Task: estimate the harmonic transition-state theory on optB88-vdW//rev-vdW-DF2 result for the reaction Ru(acac)2(CO)2* → Ru(acac)2(CO)* + CO* on Ru(10-15) precovered with 5.9 CO per nm² (1.69 nm² cell, acac: acetylacetonate) (remark: the same calculation in rev-vdW-DF2 missed its lab check on clean surfaces' barriers; may be too fast, as any rise to the separated fragments isn't counted).
Answer: log10 of the rate constant of the forward reaction in s⁻¹ at 200 °C 12.2, log10 of the rate constant of the forward reaction in s⁻¹ at 300 °C 12.3 and log10 of the rate constant of the forward reaction in s⁻¹ at 400 °C 12.4

Q: What does harmonic transition-state theory on RPBE//rev-vdW-DF2 give for the decomposition of surface-bound CH3CH2CHCH2 to surface-bound CH3CHCHCH2 and hydrogen adatom on Ir(100)?
A: The log10 of the rate constant of the forward reaction in s⁻¹ at 200 °C is 8.9, the log10 of the rate constant of the forward reaction in s⁻¹ at 300 °C is 9.6, the log10 of the rate constant of the forward reaction in s⁻¹ at 400 °C is 10.0, the log10 of the reverse rate coefficient in s⁻¹ per surface site at 300 °C, for unit coverages of the reacting species is 4.9 and the log₁₀ of the surface reaction probability per collision from the gas phase at 300 °C is -3.1.